{"formula": "Ca3Ag3AsP2", "sg": "No. 189", "case": "P-62m order with 44% unlike pairs", "xc": "PBEsol", "formation energy from the elements [eV per atom]": -0.81}
{"formula": "Nb2VPd7Ni2", "sg": "No. 59", "xc": "PBE", "formation energy from the elements [eV per atom]": -0.32}
{"formula": "Ba3V2O8", "sg": "No. 166", "xc": "PBE+U", "formation energy from the elements [eV per atom]": -3.05}
{"formula": "HfV2O6", "sg": "No. 21", "case": "spins ferromagnetic", "xc": "PBE", "formation energy from the elements [eV per atom]": -2.65}
{"formula": "ordered Ta0.75Nb0.25C", "sg": "No. 187", "xc": "PBE", "formation energy from the elements [eV per atom]": -0.48}
{"formula": "Cs2BaSnBr2Cl4", "sg": "No. 139", "xc": "r²SCAN", "formation energy from the elements [eV per atom]": -2.02}
{"formula": "NbSnS2Se2", "sg": "No. 187", "xc": "LDA", "remark": "doubtful: it includes the strain energy of another functional's geometry", "formation energy from the elements [eV per atom]": -0.56}
{"formula": "Eu3CrC3", "sg": "P63/m", "xc": "PBE+U", "formation energy from the elements [eV per atom]": 0.31}
{"formula": "CoNiGe2", "sg": "No. 26", "xc": "SevenNet-0 (machine-learned potential)", "formation energy from the elements [eV per atom]": -0.29}
{"formula": "ZrTi3O8", "sg": "Pmmm", "xc": "PBEsol", "formation energy from the elements [eV per atom]": -3.19}
{"formula": "ordered BiGa0.5In0.5S3", "sg": "No. 187", "xc": "PBE", "formation energy from the elements [eV per atom]": -0.37}
{"formula": "HfSnS4", "sg": "No. 156", "xc": "r2SCAN+D3(BJ)", "formation energy from the elements [eV per atom]": -1.24}